ordered MoGe0.5Si1.5 [Cm, monoclinic] was studied in r²SCAN, where its average of the 10 shortest interatomic distances from the Mo site equals 2.634 Å.